First-principles data

When the (110) surface of K3BP2 (C2/c) (18.5 Å film) is calculated with HISS (remark: doubtful: it includes the strain energy of another functional's geometry), the surface energy per unit area is 0.2 J m⁻².

We ran HSE06+D3(BJ) on a neutral Hf interstitial in Hf2Sn2S3Se5 (P3m1) (36-atom cell) and found that its calculated width of the largest electronic gap close to E_F is 0.250 eV and its calculated occupied-unoccupied gap is 0.000 eV.

When Zr6N5O(010) surface (C2/m, No. 12) (4.8 Å film) is calculated with r²SCAN, the mean nearest-neighbor separation is 2.211 Å, the z_max − z_min of the slab's atomic positions is 3.093 Å and the min. internuclear distance is 2.178 Å.

When Nb substituting for Si in 1T-SiTe2 (P-3m1) (1 in 18) is calculated with SevenNet-0 (machine-learned potential) (remark: doubtful: it includes the strain energy of another functional's geometry), the substitution energy is -1.7 eV.

When Sr2MnTe2F2 (P-4m2, No. 115) is calculated with r²SCAN+rVV10, the calculated width of the largest electronic gap close to E_F is 1.925 eV and the calculated occupied-unoccupied gap is 1.925 eV.

We ran r²SCAN+rVV10 on Sc5Fe (C2/m) and found that its volume per atom is 21 Å³/atom.

We ran GGA-PBEsol on a neutral Mn-on-Co antisite in MnCo2Al3 (P4/mmm) (24-atom cell) and found that its average outward movement of the atoms coordinating the defect site is -0.001 Å and its max. displacement of host atoms is 0.021 Å.

We ran LDA on Hf4PdPtNi2Si4 (Pm, No. 6) and found that its average electron effective mass is 0.82 m₀.

When Ni4Cu(110) surface (I4/m, No. 87) (3.9 Å film) is calculated with GGA-PBEsol, the average DOS within approximately ±0.2 eV of the Fermi level is 1.882 states/eV per atom, the spin polarisation near the Fermi level is -77.49 % and the max. atomic spin moment m_s is 0.742 μ_B.

When an isolated sheet of InSbSe (Pm, No. 6) (1 layer) is calculated with HSE06+D3, the mean nearest-neighbor separation is 2.695 Å, the thickness excluding van der Waals radii is 4.226 Å, the a-axis lattice constant is 4.065 Å and the b is 6.855 Å.

When copper replacing gallium (Cu_Ga) in hexagonal InGaO3 (P63/mmc, No. 194) (1 in 6) is calculated with GGA-PBEsol (remark: doubtful), the calculated width of the largest electronic gap close to E_F is 0.780 eV. Experimentally, undoped InGaO3 (β-Ga2O3 type, C2/m) has a band gap of 3.3 eV (approximate).

We ran r²SCAN on bismuth replacing lead (Bi_Pb) in Y3PbC (Pm-3m, No. 221) (1 in 8) and found that its average DOS within approximately ±0.4 eV of the Fermi level is 0.448 states/eV per atom.

When Sc6IrAg5 (Cmmm, No. 65) is calculated with optB86b-vdW, the average DOS within approximately ±0.4 eV of the Fermi level is 0.850 states/eV per atom.

When As substituting for Te (site 2 of 3) in Cd4HgSe2Te3 (Cm) (1 in 9) is calculated with r²SCAN, the calculated width of the largest electronic gap close to E_F is 0.255 eV.

We ran r²SCAN on a neutral Zr vacancy in Hf5ZrN6 (R32) (48-atom cell) and found that its average DOS within approximately ±0.4 eV of the Fermi level is 0.237 states/eV per atom.

When neutral interstitial cadmium (Cd_i) in CdHg2SeTe2 (Cm, No. 8) (36-atom cell, from the pure elements) is calculated with PET-OMat-S (machine-learned potential), the formation enthalpy is 0.9 eV.

We ran r²SCAN on chlorine replacing tellurium (Cl_Te) (site 1 of 3) in Ag2SnTe3 (Fdd2, No. 43) (1 in 12) and found that its a-axis lattice constant is 9.126 Å, its b is 27.47 Å, its c is 12.83 Å, its mean distance between the dopant and its 4 nearest neighbours is 3.144 Å and its relative change in volume per atom is -0.494 %.

We ran GGA-PBEsol on NiCu4Al2 (Cm, No. 8) and found that its average DOS within approximately ±0.2 eV of the Fermi level is 0.328 states/eV per atom, its G_VRH is 48.02 GPa, its Young's modulus (Voigt–Reuss–Hill average) is 130.5 GPa, its Voigt-Reuss-Hill Poisson ratio ν_VRH is 0.359, its v_L (polycrystal) is 5.471 km s⁻¹ and its transverse elastic wave velocity in the polycrystal is 2.567 km s⁻¹.

When BaIrSnGe(100) surface (P4/nmm, No. 129) (10.5 Å film) is calculated with LDA, the average DOS within approximately ±0.2 eV of the Fermi level is 0.477 states/eV per atom.

When TiVO4(110) surface (Pmma, No. 51) (6.6 Å film) is calculated with WC, the average DOS within approximately ±0.2 eV of the Fermi level is 0.289 states/eV per atom, the spin polarisation near the Fermi level is 87.12 % and the max. atomic spin moment m_s is 1.369 μ_B.

When lead replacing indium (Pb_In) (next to 2 Ca, 8 In and 2 Rh) in CaRhIn4 (Pmma, No. 51) (1 in 16) is calculated with r²SCAN, the a-axis lattice constant is 8.675 Å, the b is 4.316 Å, the c is 7.441 Å, the mean distance between the dopant and its 12 nearest neighbours is 3.195 Å and the relative change in volume per atom is 0.826 %.

When SrCa2Ga2 (I4/mmm) is calculated with GGA-PBEsol, the average DOS within approximately ±0.2 eV of the Fermi level is 0.844 states/eV per atom, the G_VRH is 16.45 GPa, the Young's modulus (Voigt–Reuss–Hill average) is 41.86 GPa, the elastic stiffness coefficient c11 is 42.47 GPa, the elastic stiffness coefficient c12 is 20.24 GPa and the elastic stiffness coefficient c13 is 23.64 GPa.

We ran B1WC on AgNi2IO6 (R3, No. 146) and found that its calculated width of the largest electronic gap close to E_F is 1.096 eV, its calculated occupied-unoccupied gap is 1.096 eV and its max. atomic spin moment m_s is 1.578 μ_B.

We ran r²SCAN+D3(BJ)-ATM on a neutral rhodium-site vacancy (V_Rh) in a sheet of GeRhTe3 (30-atom cell) (remark: doubtful: a missing or small moment may come from starting with too little spin, or none) and found that its workfunction is 5.1 eV.